Calculated properties

Crystal & Symmetry & Theory & Result & lab value \\
\hline
In$_{5}$S$_{6}$Tl & P2$_{1}$/m & r2SCAN meta-GGA & theoretical density 5.23 g/cm^3; decomposition energy (negative if stable) -6 meV per atom; cohesive energy (E$_{coh}$) 3.36 eV per atom & - \\
HfTaAl6 & P4/mmm & r2SCAN meta-GGA & theoretical density 6.64 g/cm^3; decomposition energy (negative if stable) 8 meV per atom; cohesive energy (E$_{coh}$) 4.88 eV per atom; DOS(E$_{F}$) 0.20 per eV per atom & - \\
MAB phase manganese aluminum boride & - & r²SCAN+rVV10 & theoretical density 5.54 g/cm^3; decomposition energy (negative if stable) -10 meV per atom; cohesive energy (E$_{coh}$) 5.07 eV per atom; DOS(E$_{F}$) 0.36 per eV per atom & - \\
C$_{5}$Ta$_{2}$Ti$_{4}$ & C2/m & r2SCAN meta-GGA & theoretical density 8.09 g/cm^3; decomposition energy (negative if stable) -25 meV per atom; cohesive energy (E$_{coh}$) 7.57 eV per atom; DOS(E$_{F}$) 0.32 per eV per atom & - \\
Ba$_{2}$Ge$_{2}$O$_{7}$Zn & P$\bar{4}$2$_{1}$m & r2SCAN meta-GGA & theoretical density 5.09 g/cm^3; decomposition energy (negative if stable) -22 meV per atom; cohesive energy (E$_{coh}$) 5.15 eV per atom & - \\
InNY$_{3}$ & Pm$\bar{3}$m & r2SCAN meta-GGA & theoretical density 5.90 g/cm^3; decomposition energy (negative if stable) -97 meV per atom; cohesive energy (E$_{coh}$) 5.09 eV per atom; DOS(E$_{F}$) 0.40 per eV per atom & - \\
Be$_{3}$Te$_{4}$Zn & P$\bar{4}$3m & r2SCAN meta-GGA & theoretical density 5.19 g/cm^3; decomposition energy (negative if stable) 17 meV per atom; cohesive energy (E$_{coh}$) 3.22 eV per atom & - \\
cubic bismuth stannate & - & r2SCAN meta-GGA & theoretical density 8.50 g/cm^3; decomposition energy (negative if stable) 22 meV per atom; cohesive energy (E$_{coh}$) 4.43 eV per atom & - \\
beta-silicon triboride & - & r2SCAN meta-GGA & theoretical density 2.47 g/cm^3; decomposition energy (negative if stable) -43 meV per atom; cohesive energy (E$_{coh}$) 5.85 eV per atom & density = 2.52 g/cm³ (orthorhombic) \\
B20 cobalt monosilicide & - & r2SCAN meta-GGA & theoretical density 6.86 g/cm^3; decomposition energy (negative if stable) -104 meV per atom; cohesive energy (E$_{coh}$) 5.18 eV per atom; DOS(E$_{F}$) 0.14 per eV per atom & density = 6.65 g/cm³ (cubic) \\
C$_{2}$Hf$_{3}$Rh$_{2}$ & P$\bar{3}$m1 & r2SCAN meta-GGA & theoretical density 12.52 g/cm^3; decomposition energy (negative if stable) 346 meV per atom; cohesive energy (E$_{coh}$) 7.11 eV per atom; DOS(E$_{F}$) 0.48 per eV per atom & - \\
Heusler Co$_{2}$GaTa & - & r2SCAN meta-GGA & theoretical density 11.85 g/cm^3; decomposition energy (negative if stable) -111 meV per atom; cohesive energy (E$_{coh}$) 5.43 eV per atom; DOS(E$_{F}$) 0.18 per eV per atom & - \\
ferroelectric strontium bismuth niobate & - & r2SCAN meta-GGA & theoretical density 7.13 g/cm^3; decomposition energy (negative if stable) -18 meV per atom; cohesive energy (E$_{coh}$) 5.69 eV per atom & density = 7.293 g/cm³ (orthorhombic Aurivillius, ceramic, X-ray density, XRD Rietveld refinement) \\
AlC$_{2}$Zr$_{3}$ MAX phase & P6$_{3}$/mmc & r2SCAN meta-GGA & theoretical density 5.61 g/cm^3; decomposition energy (negative if stable) 18 meV per atom; cohesive energy (E$_{coh}$) 6.84 eV per atom; DOS(E$_{F}$) 0.26 per eV per atom & density = 5.77 g/cm³ (theoretical density from lattice parameters) \\
Pa$_{2}$S$_{6}$V & C2/m & r²SCAN+rVV10 & theoretical density 6.44 g/cm^3; decomposition energy (negative if stable) 27 meV per atom; cohesive energy (E$_{coh}$) 5.82 eV per atom & - \\
OSc$_{4}$Tl$_{2}$ & I4/mmm & r2SCAN meta-GGA & theoretical density 7.05 g/cm^3; decomposition energy (negative if stable) 5 meV per atom; cohesive energy (E$_{coh}$) 4.51 eV per atom; DOS(E$_{F}$) 0.18 per eV per atom & - \\